First-principles data

ScInN₂ (R3̄m) was studied in HSE06 hybrid DFT, where its calculated Eg equals 3.06 eV.

Within r2SCAN meta-GGA, the (103) tetragonal tungsten disilicide surface is found to have a surface energy γ of 2.57 J/m2.